First-principles data

formula, case, method, remark, zero-point correction ΔE_ZPE for the intact molecule adjacent to the bond before reaction (vs. isolated molecule and pristine glass) [eV], "zero-point correction to ETS, with the free gas and the empty glass as reference [eV]", change in zero-point energy on reaction (from the free molecule and the empty glass) [eV]
non-crystalline GeSe, "reaction Ge-Ge + H2 → Ge-H + H-Ge of one molecule with one Ge-Ge bond, at one 2.5 Å bond picked for a low product, with the attacked Ge bonded to 3 Se and 1 Ge, and the leaving Ge to 4 Ge at angles of 82°, 107° and 112° to the bond", r²SCAN+rVV10, a learned potential made the glass, 0.10, 0.06, 0.13